Simulation summary

Al3AsSb2 (P3m1) by MACE-MPA-0 (machine-learned potential) => wavenumber of the lowest-lying optical phonon at the Brillouin zone centre (negative if imaginary) 49.92 cm⁻¹